{"compound": "free-standing (001) slab of polar orthorhombic (Pca21) Hf0.5Zr0.5O2 with 6 cation layers", "system": "polar axis: c, cation order: alternating Hf/Zr planes, H2O uptake per face: 1 per 26 Å² cell, face labels: by as-cut polarization", "method": "r²SCAN+rVV10", "remark": "not checked against measurements; the film left that phase as it relaxed, and what it became depends on the search", "avg. OH–cation bond length (CN 2, negative polar face) [Å]": 2.18, "mean q_Bader of OH bound to 2 cations (P− surface) [e]": -0.68}
{"compound": "free-standing (111) slab of polar orthorhombic (Pca21) ZrO2 with 3 cation layers", "system": "c-axis polarization, 4 H2O added to each side of the slab, in-plane cell area 46 Å²", "method": "r²SCAN+rVV10", "remark": "not checked against measurements", "average M–(μ_2-OH) bond length at the P+ surface [Å]": 2.22, "mean Bader charge on OH bonded to 2 cations at the positive polar face [e]": -0.71, "average M–(μ_3-OH) bond length at the P+ surface [Å]": 2.31, "mean Bader charge on OH bonded to 3 cations at the positive polar face [e]": -0.71, "d_avg(H2O–cation) for 1-coordinate H2O at the positive polar surface [Å]": 2.40, "avg. Bader partial charge of H2O (bound to 1 cation, positive polar surface) [e]": -0.02}
{"compound": "a free-standing (001) film of 6 cation layers cut from non-polar orthorhombic (Pbcn) HfO2", "system": "indexed on a 4.9 × 5.7 × 5.2 Å cell, with 1 H2O taken up on each face per 28 Å² cell", "method": "r²SCAN+rVV10", "remark": "not checked against measurements", "mean surface M–(μ_2-OH) distance [Å]": 2.11, "average net charge from Bader analysis of surface OH attached to 2 metal centers [e]": -0.68}
{"compound": "a free-standing (001) film of 6 cation layers cut from β (C2/m) Ga2O3", "system": "indexed on a 12.2 × 3.0 × 5.8 Å cell, 2×1 cell, with 1 H2O taken up on each face per 37 Å² cell", "method": "r²SCAN+rVV10", "remark": "not checked against measurements", "mean surface M–(μ_2-OH) distance [Å]": 1.96, "average net charge from Bader analysis of surface OH attached to 2 metal centers [e]": -0.66}